DFT results

When YAgTe2 (space group P-421m) is calculated with r2SCAN+rVV10, the specific isochoric heat capacity c_v at T = 298 K is 0.216 J/(g K).